Formula & Symmetry & Functional & Remark & νLO(Γ) [cm⁻¹] \\
\hline
cryolite-type K3YF6 & P2_1/c & revPBE+D3 & the highest of several in any direction & 445 \\